Fe2B (space group Fddd) | DFT (r2SCAN) | 3d orbital population per Fe atom (occupied states): 6.7 | occupied Fe 3d band center relative to the Fermi level: -2.94 eV | 2p orbital population per B atom (occupied states): 2.8 | occupied B 2p band center relative to the Fermi level: -5.04 eV
Cs3RbCd2H8 (space group P-3m1) | DFT (r2SCAN) | 1s orbital population per H atom (occupied states): 1.6 | DOS-weighted average of E − E_VBM over occupied H 1s states: -1.08 eV
Co3RuSb8 (space group P2/m) | DFT (r2SCAN) | 3d orbital population per Co atom (occupied states): 8.1 | occupied Co 3d band center relative to the Fermi level: -1.69 eV | 4d orbital population per Ru atom (occupied states): 7.6 | occupied Ru 4d band center relative to the Fermi level: -2.49 eV | 5s orbital population per Sb atom (occupied states): 1.7 | occupied Sb 5s band center relative to the Fermi level: -9.47 eV
NaSr₄B₃N₆ (space group Im3̄m) | DFT (r2SCAN) | 2p orbital population per B atom (occupied states): 1.6 | DOS-weighted average of E − E_VBM over occupied B 2p states: -3.10 eV | 2p orbital population per N atom (occupied states): 4.4 | DOS-weighted average of E − E_VBM over occupied N 2p states: -2.21 eV
TiPt₃Cu₂ (space group Cmmm) | DFT (r2SCAN) | 3d orbital population per Ti atom (occupied states): 2.8 | occupied Ti 3d band center relative to the Fermi level: -3.13 eV | 5d orbital population per Pt atom (occupied states): 9.0 | occupied Pt 5d band center relative to the Fermi level: -3.75 eV | 3d orbital population per Cu atom (occupied states): 9.7 | occupied Cu 3d band center relative to the Fermi level: -2.69 eV
ZrNiRhSi₂ (space group I4̄m2) | DFT (r2SCAN) | 3p orbital population per Si atom (occupied states): 3.0 | occupied Si 3p band center relative to the Fermi level: -4.34 eV
Pd₂Pt₃Cu₂ (space group C2/m) | DFT (r2SCAN) | 4d orbital population per Pd atom (occupied states): 9.4 | occupied Pd 4d band center relative to the Fermi level: -2.45 eV | 5d orbital population per Pt atom (occupied states): 9.0 | occupied Pt 5d band center relative to the Fermi level: -3.30 eV | 3d orbital population per Cu atom (occupied states): 9.8 | occupied Cu 3d band center relative to the Fermi level: -2.24 eV
CoAu₂(CN)₈·8H₂O (space group P1̄) | r2SCAN+rVV10 | 2p orbital population per O atom (occupied states): 5.0 | DOS-weighted average of E − E_VBM over occupied O 2p states: -5.14 eV | 2p orbital population per N atom (occupied states): 3.6 | DOS-weighted average of E − E_VBM over occupied N 2p states: -4.26 eV | 1s orbital population per H atom (occupied states): 0.4 | DOS-weighted average of E − E_VBM over occupied H 1s states: -8.23 eV